Formula, Symmetry, Functional, Volume [Å³ per atom]
tetragonal CuAu₂Zn₃, "P4/mmm, No. 123", SevenNet-0 (machine-learned potential), 15